DFT results

When YSb₃S₆ [P2₁/m] (at T = 300 K) is calculated with r²SCAN+rVV10, the lattice thermal conductivity along the a axis is 0.97 W m-1 K-1, the κ_lat (b axis) is 3.1 W m-1 K-1 and the κ_L along c is 0.85 W m-1 K-1.
When Hf₃O₃N₂ [Cmcm] is calculated with r2SCAN, the static dielectric constant is 16.8.
We ran r2SCAN on MnAu2Zn [Fm-3m] and found that its calculated band gap is 0.00 eV.
When chalcopyrite MgSiAs₂ is calculated with r²SCAN + SOC, the carrier concentration n = p in the undoped material at 900 K is 4.3e+15 cm^-3.
We ran r2SCAN on CaTi4(AsO4)6 [R-3] (at 300 K) and found that its cubic anharmonic force as a percentage of the harmonic force at classical thermal displacements is 15, its four-phonon scattering as a percentage of all scattering of heat-carrying phonons is 19 and its coherence contribution to lattice thermal conductivity in percent is 43.
We ran r²SCAN+rVV10 and r²SCAN on ZrTe₅ [Cm] and found that its elastic tensor component C11 is 52.3 GPa, its elastic tensor component C12 is 16.4 GPa, its elastic tensor component C13 is 3.8 GPa, its elastic tensor component C22 is 84.7 GPa, its elastic tensor component C23 is 9.2 GPa and its elastic tensor component C33 is 29.9 GPa.
We ran r2SCAN on chalcopyrite ZnSiN₂ (at T = 300 K) and found that its cubic anharmonic force as a percentage of the harmonic force at classical thermal displacements is 13, its four-phonon scattering as a percentage of all scattering of heat-carrying phonons is 4 and its coherence contribution to lattice thermal conductivity in percent is 0.00.
We ran r2SCAN on TbNiGe₃ [Cmmm] and found that its resistivity at 300 K with current parallel to a is 20 uOhm cm, its ρ_b(300 K) is 86 uOhm cm and its resistivity parallel to c at 300 K is 24 uOhm cm.
We ran HSE06 + SOC on electrons as charge carriers in Ca₂PO₃N [Pnma] and found that its Seebeck coefficient α for a doping density of 1e+18/cm³ at 900 K is -573 μV K⁻¹, its Seebeck coefficient α for a doping density of 1e+19/cm³ at 900 K is -376 μV K⁻¹, its Seebeck coefficient α for a doping density of 1e+20/cm³ at 900 K is -192 μV K⁻¹ and its Seebeck coefficient α for a doping density of 1e+21/cm³ at 900 K is -90 μV K⁻¹.
We ran HSE06 on Gd₂Ti₄O₁₁ [C2/c] and found that its ion-clamped dielectric constant is 4.58, its real part of the refractive index is 2.14, its double refraction is 0.110, its reflectance R (hν < E_g) is 0.132 and its electronic dipole polarizability is 26.2 Å³ per formula unit.
When hexagonal GeSb₂Te₄ is calculated with r²SCAN+rVV10, the square root of the per-axis mean-square displacement (MSD) of Ge at 298 K is 0.138 Å, the square root of the per-axis mean-square displacement (MSD) of Sb at 298 K is 0.123 Å and the square root of the per-axis mean-square displacement (MSD) of Te at 298 K is 0.102 Å.
When MnIn2Cr2S6 [C2/m] is calculated with r2SCAN (remark: may be too low, without LO-TO splitting), the ω_max is 300 cm⁻¹.